Computed values

Compound  Case  Theory  Remark  ¹¹⁵In NMR quadrupolar coupling parameter C_Q [MHz]  Quadrupole asymmetry parameter η
amorphous InGaZnO4 with a low mass density of 5.24 g cm⁻³  In atom (with a share of the trapped electrons; neighbours O at 2.03, 2.14, 2.29 and 2.37 Å; nearest metal In at 2.76 Å; 2.09 Å from the defect) at an O vacancy (charge 0; the missing O was bonded to 2 In and 2 Zn; nearest metals In at 2.1 Å, In at 2.1 Å, Zn at 2.5 Å, Zn at 2.6 Å and Ga at 3.7 Å)  r2SCAN meta-GGA  such values missed their lab check, which had only other elements; a learned potential made the glass; includes a lasting rearrangement of the glass  -324  0.59